HSE (33% exact exchange) defect energies in mass action gives SnSe:Na (N_Na = 10^19 cm⁻³, T_growth = 400 °C, anion share = 1) a log10 of the free hole concentration p in cm⁻³ of 19.03, a base-10 logarithm of the compensating charge per cubic centimeter of 14.01 and a μ − μ_sat of -0.0644 eV.
r2SCAN gives C15 ScIr₂ (Fd3̄m, cubic) a crystallographic density Dx of 14.32 g/cm^3, a cohesion energy of 6.90 eV/atom and a D(EF) of 0.606 per eV per atom.